Calculated properties

## trigonal Pb$_2$Sc$_2$Se$_5$ (space group P-3m1)
DFT (LDA) results
remark: without LO-TO splitting
highest zone-center phonon: 263 cm-1

## trigonal Pt$_6$GeSi$_2$ (space group P31m)
r2SCAN+rVV10 results
volume: 15 Å³/atom

## monoclinic SnGe$_3$Si$_2$N$_8$ (space group Pm)
DFT-PBEsol results
shortest distance from Si to its first shell of neighbours: 1.744 Å
longest distance from Si to its first shell of neighbours: 1.811 Å

## trigonal ordered WSe$_{0.5}$Te$_{1.5}$ (space group P3m1)
rVV10 results
shear modulus (Hill average): 30.11 GPa
Young's modulus (Hill average): 73.35 GPa
elastic constant C11: 133.9 GPa
elastic constant C12: 27.62 GPa
elastic constant C13: 14.22 GPa